| Compound | Symmetry | Case | Theory | Result |
|---|---|---|---|---|
| Nd4S3Br6 | C2/c | at 300 K | r2SCAN+rVV10 | κph 0.62 W/(m K); kL (no isotope scattering) 0.62 W/(m K); lattice thermal conductivity at a grain size of 100 nm 0.59 W/(m K); lattice thermal diffusivity 0.43 mm²/s; isochoric heat capacity per unit volume 1.43 MJ/(m³ K); heat-capacity-weighted anharmonic linewidth-to-frequency ratio in percent 4.6 |
| X2-Y2SiO5 | C2/c | at 600 K | r²SCAN | κph 2.2 W/(m K); kL (no isotope scattering) 2.2 W/(m K); lattice thermal conductivity at a grain size of 100 nm 1.9 W/(m K); lattice thermal diffusivity 0.78 mm²/s; isochoric heat capacity per unit volume 2.78 MJ/(m³ K); heat-capacity-weighted anharmonic linewidth-to-frequency ratio in percent 3.8 |
| KCr3Se3 | P6_3/m | at 300 K | r²SCAN | lattice contribution to the thermal conductivity parallel to a 0.48 W/(m K); b-direction phonon thermal conductivity kph 0.48 W/(m K); lattice thermal conductivity along the c axis 5.5 W/(m K) |
| orthorhombic perovskite NaTaO3 | Pnma | at 600 K | r²SCAN | κph 2.7 W/(m K); kL (no isotope scattering) 2.7 W/(m K); lattice thermal conductivity at a grain size of 100 nm 2.6 W/(m K); lattice thermal diffusivity 0.81 mm²/s; isochoric heat capacity per unit volume 3.31 MJ/(m³ K); heat-capacity-weighted anharmonic linewidth-to-frequency ratio in percent 7.8 |
| Ba4PdP2 | I-42d | at 300 K | r2SCAN+rVV10 | κph 1.3 W/(m K); kL (no isotope scattering) 1.3 W/(m K); lattice thermal conductivity at a grain size of 100 nm 0.98 W/(m K); lattice thermal diffusivity 1.0 mm²/s; isochoric heat capacity per unit volume 1.23 MJ/(m³ K); heat-capacity-weighted anharmonic linewidth-to-frequency ratio in percent 2.5 |
| Ca5V3O13 | P6_3/m | at 300 K | r²SCAN | lattice contribution to the thermal conductivity parallel to a 1.3 W/(m K); b-direction phonon thermal conductivity kph 1.3 W/(m K); lattice thermal conductivity along the c axis 1.6 W/(m K) |
| ZrFeRhAl | F-43m | at 300 K | r²SCAN | κph 19 W/(m K); kL (no isotope scattering) 19 W/(m K); lattice thermal conductivity at a grain size of 100 nm 11 W/(m K); lattice thermal diffusivity 7.3 mm²/s; isochoric heat capacity per unit volume 2.56 MJ/(m³ K); heat-capacity-weighted anharmonic linewidth-to-frequency ratio in percent 0.43 |
| TmAl3(BO3)4 | R32 | at 300 K | r²SCAN | κph 9.3 W/(m K); kL (no isotope scattering) 9.4 W/(m K); lattice thermal conductivity at a grain size of 100 nm 7.2 W/(m K); lattice thermal diffusivity 3.4 mm²/s; isochoric heat capacity per unit volume 2.71 MJ/(m³ K); heat-capacity-weighted anharmonic linewidth-to-frequency ratio in percent 1.1 |